{"compound": "hafnium zirconium boride (HfZrB4)", "space_group": "P6/mmm", "system": "2 + 2 superlattice", "method": "TM", "formation energy [eV/atom]": -1.12}
{"compound": "LiMgYAg", "space_group": "Pmm2", "system": "2 + 2 superlattice", "method": "DFT-PBEsol", "formation energy [eV/atom]": -0.13}
{"compound": "Hf-Cr-Cu compound HfCrCu6", "space_group": "P4/mmm", "system": "1 + 1 superlattice", "method": "DFT (LDA)", "remark": "doubtful: it includes the strain energy of another functional's geometry", "formation energy [eV/atom]": 0.24}
{"compound": "WMo3Te2S2Se4", "space_group": "Pm", "system": "4 + 4 superlattice", "method": "r2SCAN+D3(BJ)", "formation energy [eV/atom]": -0.65}
{"compound": "molybdenum tungsten silicide (Mo3W3Si2)", "space_group": "R-3", "system": "2 + 2 superlattice", "method": "DFT-HSE06", "formation energy [eV/atom]": -0.20}
{"compound": "InYCO", "space_group": "P63mc", "method": "SCAN", "remark": "doubtful: it includes the strain energy of another functional's geometry", "formation energy [eV/atom]": -1.35}
{"compound": "β-AuTi3", "space_group": "Pm-3n", "method": "DFT-r2SCAN", "formation energy [eV/atom]": -0.40}
{"compound": "Ta-Nb-V-Cr compound TaNbV2Cr2", "space_group": "P-4m2", "system": "2 + 2 superlattice", "method": "DFT-r2SCAN", "formation energy [eV/atom]": -0.04}
{"compound": "Nb-Ta-Ti-Mo compound Nb3TaTiMo2", "space_group": "R3m", "system": "1 + 1 superlattice", "method": "DFT-PBEsol", "formation energy [eV/atom]": -0.08}
{"compound": "oP10-chromium tetraboride", "method": "RPA@r2SCAN", "formation energy [eV/atom]": -0.26}
{"compound": "Y2CrFeIn", "space_group": "Pmma", "system": "2 + 2 superlattice", "method": "DFT-HSE06", "formation energy [eV/atom]": 0.45}
{"compound": "In4SbAs2P", "space_group": "Pm", "system": "2 + 2 superlattice", "method": "PET-OMat-S (machine-learned potential)", "formation energy [eV/atom]": -0.18}